{"compound": "the fcc Al(111) / Si-terminated fluorite NiSi2(111) junction", "system": "listed from the bottom up, matched at 13:7 surface cells, strained by up to 0.5%, each crystal's close-packed rows turned from the last one's by 5°", "method": "DFT (r2SCAN)", "remark": "an idealized interface", "Al–NiSi₂ interlayer spacing (Al bottom, NiSi₂ top) [angstrom]": 2.15, "nearest-neighbor Al-Si separation between the lower Al and the upper NiSi₂ [angstrom]": 2.46, "nearest-neighbor Al-Ni separation between the lower Al and the upper NiSi₂ [angstrom]": 2.73}
{"compound": "C54 TiSi2(001) / 4 atomic planes of bcc Mo(110) / C54 TiSi2(001) junction", "system": "stacked bottom to top, 4:11:4 surface unit cells, max. strain 2.6%, successive twists of 13° and 13° between close-packed directions, a < b < c setting", "method": "DFT (r2SCAN)", "remark": "an idealized interface", "interlayer spacing (between the Mo and the upper TiSi2) [Å]": 2.23, "shortest Mo–Si distance across the interface between Mo and the upper TiSi₂ [angstrom]": 2.44, "shortest Mo–Ti distance across the interface between Mo and the upper TiSi₂ [angstrom]": 2.54}
{"compound": "the L12 Al3Sc(111) / 3 atomic planes of N-terminated rock-salt TiN(111) / L12 Al3Sc(111) junction", "system": "listed from the bottom up, matched at 1:4:1 surface cells, strained by up to 2.3%, close-packed rows parallel, the two leads aligned", "method": "DFT (r2SCAN)", "remark": "an idealized interface", "d_interlayer (TiN/top Al₃Sc) [angstrom]": 1.15, "smallest nitrogen-aluminum distance between the TiN and the upper Al₃Sc [angstrom]": 1.99, "smallest nitrogen-scandium distance between the TiN and the upper Al₃Sc [angstrom]": 2.18, "smallest titanium-aluminum distance between the TiN and the upper Al₃Sc [angstrom]": 2.92, "smallest titanium-scandium distance between the TiN and the upper Al₃Sc [angstrom]": 3.04}
{"compound": "the bcc Mo(110) / 15 atomic planes of O-terminated monoclinic MoO2(010) / bcc Mo(110) junction", "system": "listed from the bottom up, matched at 12:3:12 surface cells, strained by up to 2.8%, each crystal's close-packed rows turned from the last one's by 12° then 12°", "method": "DFT (r2SCAN)", "remark": "an idealized interface; a layer is distorted or partly rebuilt", "interlayer spacing between the MoO₂ and the upper Mo [angstrom]": 1.44, "smallest oxygen-molybdenum distance between the MoO₂ and the upper Mo [angstrom]": 1.97, "shortest Mo-Mo distance (between the MoO2 and the upper Mo) [Å]": 2.61}
{"compound": "CsCl-type RuAl(110) / N-terminated rock-salt TiN(111) (11 atomic planes) / CsCl-type RuAl(110) junction", "system": "bottom-to-top order, 6:10:6 commensurate interface supercell (surface cells per layer), max. strain 1.6%, layer-to-layer twist of close-packed rows 19°, then 19°", "method": "DFT (r2SCAN)", "remark": "an idealized interface", "vertical distance between the facing atomic planes of TiN and the RuAl below it [angstrom]": 1.65, "minimum Al–N separation across the lower RuAl/TiN interface [angstrom]": 1.89, "minimum Al–Ti separation across the lower RuAl/TiN interface [angstrom]": 2.81, "minimum Ru–N separation across the lower RuAl/TiN interface [angstrom]": 1.94, "minimum Ru–Ti separation across the lower RuAl/TiN interface [angstrom]": 2.67}
{"compound": "bcc W(110)/CsCl-type NiAl(110) interface", "system": "layers listed bottom to top, 6:4 commensurate supercell, up to 2.2% strain, close-packed directions misaligned by 16° between successive crystals", "method": "DFT (r2SCAN)", "remark": "an idealized interface", "W–NiAl interlayer spacing (W bottom, NiAl top) [angstrom]": 2.28, "nearest-neighbor W-Al separation between the lower W and the upper NiAl [angstrom]": 2.69, "nearest-neighbor W-Ni separation between the lower W and the upper NiAl [angstrom]": 2.58}
{"compound": "bcc Mo(110)/N-terminated NaCl-type TiN(111) (15 atomic layers)/bcc Mo(110) stack", "system": "bottom-up layer order, 10:9:10 surface-cell ratio, up to 0.9% applied strain, close-packed rows parallel", "method": "DFT (r2SCAN)", "remark": "an idealized interface", "interlayer distance from the underlying Mo to the TiN [angstrom]": 1.24, "nearest-neighbor Mo-N distance (shortest) across the lower TiN/Mo interface [angstrom]": 2.08, "nearest-neighbor Mo-Ti distance (shortest) across the lower TiN/Mo interface [angstrom]": 2.91}
{"compound": "bcc Mo(001) / Si-terminated C11b MoSi2(001) junction", "system": "listed bottom to top, strain ≤ 0.8%, close-packed rows parallel", "method": "DFT (r2SCAN)", "remark": "an idealized interface", "Mo–MoSi₂ interlayer spacing (Mo bottom, MoSi₂ top) [angstrom]": 1.10, "nearest-neighbor Mo-Si separation between the lower Mo and the upper MoSi₂ [angstrom]": 2.50, "shortest Mo-Mo distance (between the lower Mo and the upper MoSi2) [Å]": 3.35}
{"compound": "fcc Ir(111) / 1 atomic plane of bcc Ta(110) / fcc Ir(111) junction", "system": "bottom-to-top order, 6:5:6 commensurate interface supercell (surface cells per layer), max. strain 0.9%, layer-to-layer twist of close-packed rows 19°, then 19°, top and bottom electrodes aligned", "method": "DFT (r2SCAN)", "remark": "an idealized interface", "interlayer separation d (lower Ir/Ta) [angstrom]": 2.28, "minimum interatomic distance d_min(Ir–Ta) across the Ir(bottom)/Ta interface [angstrom]": 2.54}
{"compound": "Rh(111)/NbSi₂(0001) (fcc/C40) heterointerface", "system": "layers bottom-up, 3:1 surface cells, max. strain 1.5%, close-packed directions parallel", "method": "DFT (r2SCAN)", "remark": "an idealized interface", "Rh–NbSi₂ interlayer spacing (Rh bottom, NbSi₂ top) [angstrom]": 2.07, "nearest-neighbor Rh-Si separation between the lower Rh and the upper NbSi₂ [angstrom]": 2.33, "nearest-neighbor Rh-Nb separation between the lower Rh and the upper NbSi₂ [angstrom]": 2.63}
{"compound": "fcc Cu(001) / Al-terminated θ-CuAl2(001) junction", "system": "layers listed bottom to top, 29:5 commensurate supercell, up to 0.7% strain, close-packed directions misaligned by 3° between successive crystals", "method": "DFT (r2SCAN)", "remark": "an idealized interface", "Cu–CuAl₂ interlayer spacing (Cu bottom, CuAl₂ top) [angstrom]": 1.95, "nearest-neighbor Cu-Al separation between the lower Cu and the upper CuAl₂ [angstrom]": 2.33, "shortest Cu-Cu distance (between the lower Cu and the upper CuAl2) [Å]": 2.48}
{"compound": "N-terminated rock-salt TaN(111) / CsCl-type RuAl(110) junction", "system": "layers listed bottom to top, 12:8 commensurate supercell, up to 2.2% strain, close-packed directions misaligned by 8° between successive crystals", "method": "DFT (r2SCAN)", "remark": "an idealized interface", "interlayer spacing (between the lower TaN and the upper RuAl) [Å]": 1.82, "distance of closest approach between N atoms of TaN and Al atoms of the RuAl on top of it [angstrom]": 2.04, "distance of closest approach between N atoms of TaN and Ru atoms of the RuAl on top of it [angstrom]": 2.03, "distance of closest approach between Ta atoms of TaN and Al atoms of the RuAl on top of it [angstrom]": 2.88, "distance of closest approach between Ta atoms of TaN and Ru atoms of the RuAl on top of it [angstrom]": 2.68}
{"compound": "fcc Cu(111) / 1 atomic plane of hcp Ru(0001) / fcc Cu(111) junction", "system": "bottom-to-top order, 13:12:13 commensurate interface supercell (surface cells per layer), max. strain 1.8%, layer-to-layer twist of close-packed rows 16°, then 16°, top and bottom electrodes aligned", "method": "DFT (r2SCAN)", "remark": "an idealized interface; a layer is distorted or partly rebuilt; a lower structure may exist", "interlayer separation d (lower Cu/Ru) [angstrom]": 2.18, "minimum interatomic distance d_min(Cu–Ru) across the Cu(bottom)/Ru interface [angstrom]": 2.57}
{"compound": "bcc Mo(001) / Al-terminated θ-CuAl2(001) junction", "system": "layers listed bottom to top, 4:1 commensurate supercell, up to 2.5% strain, close-packed directions misaligned by 45° between successive crystals", "method": "DFT (r2SCAN)", "remark": "an idealized interface", "Mo–CuAl₂ interlayer spacing (Mo bottom, CuAl₂ top) [angstrom]": 1.62, "nearest-neighbor Mo-Al separation between the lower Mo and the upper CuAl₂ [angstrom]": 2.68, "nearest-neighbor Mo-Cu separation between the lower Mo and the upper CuAl₂ [angstrom]": 2.95}
{"compound": "Ir(111) / Al(111) heterojunction, both fcc", "system": "listed bottom to top, strain ≤ 1.9%, close-packed rows parallel", "method": "DFT (r2SCAN)", "remark": "an idealized interface", "interfacial spacing for aluminum on top of iridium [angstrom]": 1.99, "shortest Ir–Al bond length at the Ir(bottom)/Al(top) interface [angstrom]": 2.55}
{"compound": "bcc W(110)/N-terminated NaCl-type TiN(111) (3 atomic layers)/bcc W(110) stack", "system": "bottom-up layer order, 10:9:10 surface-cell ratio, up to 1.3% applied strain, close-packed rows parallel", "method": "DFT (r2SCAN)", "remark": "an idealized interface", "interlayer distance from the underlying W to the TiN [angstrom]": 1.26, "nearest-neighbor W-N distance (shortest) across the lower TiN/W interface [angstrom]": 2.06, "nearest-neighbor W-Ti distance (shortest) across the lower TiN/W interface [angstrom]": 2.79}
{"compound": "Si-terminated fluorite CoSi2(111) / 4 atomic planes of bcc W(110) / Si-terminated fluorite CoSi2(111) junction", "system": "bottom-to-top order, 8:15:8 commensurate interface supercell (surface cells per layer), max. strain 3.4%, layer-to-layer twist of close-packed rows 5°, then 5°, top and bottom electrodes aligned", "method": "DFT (r2SCAN)", "remark": "an idealized interface", "interlayer spacing (between the W and the upper CoSi2) [Å]": 2.08, "shortest W–Si distance across the interface between W and the upper CoSi₂ [angstrom]": 2.37, "shortest W–Co distance across the interface between W and the upper CoSi₂ [angstrom]": 2.74}
{"compound": "fcc Cu(111) / AlNi-terminated Cmmm Ni5Al3(001) junction", "system": "layers bottom-up, 14:3 surface cells, max. strain 2.5%, close-packed directions parallel", "method": "DFT (r2SCAN)", "remark": "an idealized interface", "Cu–Ni₅Al₃ interlayer spacing (Cu bottom, Ni₅Al₃ top) [angstrom]": 1.92, "nearest-neighbor Cu-Al separation between the lower Cu and the upper Ni₅Al₃ [angstrom]": 2.45, "nearest-neighbor Cu-Ni separation between the lower Cu and the upper Ni₅Al₃ [angstrom]": 2.39}
{"compound": "bcc Mo(110) / Al2Mo-terminated R-3c Al5Mo(0001) junction", "system": "layers bottom-up, 15:5 surface cells, max. strain 2.7%, close-packed directions parallel", "method": "DFT (r2SCAN)", "remark": "an idealized interface", "Mo–Al₅Mo interlayer spacing (Mo bottom, Al₅Mo top) [angstrom]": 2.27, "nearest-neighbor Mo-Al separation between the lower Mo and the upper Al₅Mo [angstrom]": 2.61, "shortest Mo-Mo distance (between the lower Mo and the upper Al5Mo) [Å]": 2.73}
{"compound": "Mo2N (fcc metal with ordered N in half of its octahedral holes)(001) / fcc Ir(111) junction", "system": "layers listed bottom to top, 6:17 commensurate supercell, up to 1.6% strain, close-packed directions misaligned by 4° between successive crystals", "method": "DFT (r2SCAN)", "remark": "an idealized interface; a lower structure may exist", "interlayer spacing (between the lower Mo2N and the upper Ir) [Å]": 2.34, "shortest N–Ir distance across the interface between the lower Mo₂N and upper Ir slabs [angstrom]": 2.78, "shortest Mo–Ir distance across the interface between the lower Mo₂N and upper Ir slabs [angstrom]": 2.45}
{"compound": "fcc Au(111) / bcc Mo(110) junction", "system": "layers bottom-up, 14:15 surface cells, max. strain 1%, close-packed directions parallel", "method": "DFT (r2SCAN)", "remark": "an idealized interface", "interfacial spacing for molybdenum on top of gold [angstrom]": 2.36, "shortest Au–Mo bond length at the Au(bottom)/Mo(top) interface [angstrom]": 2.78}
{"compound": "Ir2Si-terminated MnP-type IrSi(101) / 4 atomic planes of hcp Ru(0001) / Ir2Si-terminated MnP-type IrSi(101) junction", "system": "bottom layer first, surface-cell ratio 3:12:3, strain ≤ 2.8%, close-packed directions parallel, both leads aligned", "method": "DFT (r2SCAN)", "remark": "an idealized interface; a lower structure may exist", "interlayer spacing (between the Ru and the upper IrSi) [Å]": 2.21, "shortest Ru–Si distance across the interface between Ru and the upper IrSi [angstrom]": 2.35, "shortest Ru–Ir distance across the interface between Ru and the upper IrSi [angstrom]": 2.54}
{"compound": "MnP-type NiSi(010) / N-terminated rock-salt TiN(111) (7 atomic planes) / MnP-type NiSi(010) junction", "system": "bottom-to-top order, 4:15:4 commensurate interface supercell (surface cells per layer), max. strain 3.7%, layer-to-layer twist of close-packed rows 5°, then 5°", "method": "DFT (r2SCAN)", "remark": "an idealized interface", "vertical distance between the facing atomic planes of TiN and the NiSi below it [angstrom]": 1.59, "minimum Si–N separation across the lower NiSi/TiN interface [angstrom]": 1.72, "minimum Si–Ti separation across the lower NiSi/TiN interface [angstrom]": 2.79, "minimum Ni–N separation across the lower NiSi/TiN interface [angstrom]": 1.84, "minimum Ni–Ti separation across the lower NiSi/TiN interface [angstrom]": 2.70}
{"compound": "bcc-Mo(110)/4-monolayer bcc-Ta(110)/bcc-Mo(110) stack", "system": "listed bottom to top, strain ≤ 3.1%, close-packed rows parallel", "method": "DFT (r2SCAN)", "remark": "an idealized interface", "interlayer separation d (lower Mo/Ta) [angstrom]": 2.27, "minimum interatomic distance d_min(Mo–Ta) across the Mo(bottom)/Ta interface [angstrom]": 2.77}
{"compound": "fcc Cu(111) / 4 atomic planes of Mo2N (fcc metal with ordered N in half of its octahedral holes)(001) / fcc Cu(111) junction", "system": "bottom-to-top order, 10:3:10 commensurate interface supercell (surface cells per layer), max. strain 2%, layer-to-layer twist of close-packed rows 14°, then 14°, top electrode twinned with respect to the bottom one", "method": "DFT (r2SCAN)", "remark": "an idealized interface", "interlayer spacing between the Mo₂N and the upper Cu [angstrom]": 2.33, "smallest nitrogen-copper distance between the Mo₂N and the upper Cu [angstrom]": 2.22, "smallest molybdenum-copper distance between the Mo₂N and the upper Cu [angstrom]": 2.58}
{"compound": "fcc Cu(111) / 7 atomic planes of N-terminated WC-type TaN(0001) / fcc Cu(111) junction", "system": "bottom-to-top order, 4:3:4 commensurate interface supercell (surface cells per layer), max. strain 0.4%, layer-to-layer twist of close-packed rows 30°, then 30°, top electrode twinned with respect to the bottom one", "method": "DFT (r2SCAN)", "remark": "an idealized interface", "interlayer spacing between the TaN and the upper Cu [angstrom]": 1.65, "smallest nitrogen-copper distance between the TaN and the upper Cu [angstrom]": 1.88, "smallest tantalum-copper distance between the TaN and the upper Cu [angstrom]": 2.91}
{"compound": "bcc Mo(001) / bcc W(001) junction", "system": "listed bottom to top, strain ≤ 0.3%, close-packed rows parallel", "method": "DFT (r2SCAN)", "remark": "an idealized interface", "interfacial spacing for tungsten on top of molybdenum [angstrom]": 1.58, "shortest Mo–W bond length at the Mo(bottom)/W(top) interface [angstrom]": 2.74}
{"compound": "C40 VSi2(0001) / 4 atomic planes of hcp Ru(0001) / C40 VSi2(0001) junction", "system": "bottom-up layer order, 1:3:1 surface-cell ratio, up to 2.2% applied strain, close-packed rows parallel", "method": "DFT (r2SCAN)", "remark": "an idealized interface", "interlayer spacing (between the lower VSi2 and the Ru) [Å]": 2.07, "shortest distance from Si atoms in the lower VSi₂ to Ru atoms in the ruthenium layer [angstrom]": 2.47, "shortest distance from V atoms in the lower VSi₂ to Ru atoms in the ruthenium layer [angstrom]": 2.62}
{"compound": "fcc Cu(111) / Sc-terminated C15 Al2Sc(111) junction", "system": "layers bottom-up, 4:1 surface cells, max. strain 2.8%, close-packed directions parallel", "method": "DFT (r2SCAN)", "remark": "an idealized interface", "Cu–Al₂Sc interlayer spacing (Cu bottom, Al₂Sc top) [angstrom]": 1.17, "nearest-neighbor Cu-Al separation between the lower Cu and the upper Al₂Sc [angstrom]": 2.43, "nearest-neighbor Cu-Sc separation between the lower Cu and the upper Al₂Sc [angstrom]": 2.85}
{"compound": "the CsCl-type RhAl(110) / 4 atomic planes of hcp Ru(0001) / CsCl-type RhAl(110) junction", "system": "listed from the bottom up, matched at 5:10:5 surface cells, strained by up to 3.3%, close-packed rows parallel", "method": "DFT (r2SCAN)", "remark": "an idealized interface", "interlayer spacing (between the Ru and the upper RhAl) [Å]": 2.28, "shortest Ru–Al distance across the interface between Ru and the upper RhAl [angstrom]": 2.57, "shortest Ru–Rh distance across the interface between Ru and the upper RhAl [angstrom]": 2.68}
{"compound": "the hcp Ru(0001) / 3 atomic planes of Ta-terminated rock-salt TaN(111) / hcp Ru(0001) junction", "system": "listed from the bottom up, matched at 4:3:4 surface cells, strained by up to 0.3%, each crystal's close-packed rows turned from the last one's by 30° then 30°", "method": "DFT (r2SCAN)", "remark": "an idealized interface", "interlayer spacing between the TaN and the upper Ru [angstrom]": 2.21, "smallest nitrogen-ruthenium distance between the TaN and the upper Ru [angstrom]": 3.60, "smallest tantalum-ruthenium distance between the TaN and the upper Ru [angstrom]": 2.46}
{"compound": "Ti-terminated C49 TiSi2(010) / 4 atomic planes of hcp Ru(0001) / Ti-terminated C49 TiSi2(010) junction", "system": "bottom-to-top order, 6:12:6 commensurate interface supercell (surface cells per layer), max. strain 2.4%, layer-to-layer twist of close-packed rows 13°, then 13°", "method": "DFT (r2SCAN)", "remark": "an idealized interface", "interlayer spacing (between the Ru and the upper TiSi2) [Å]": 2.15, "shortest Ru–Si distance across the interface between Ru and the upper TiSi₂ [angstrom]": 2.42, "shortest Ru–Ti distance across the interface between Ru and the upper TiSi₂ [angstrom]": 2.42}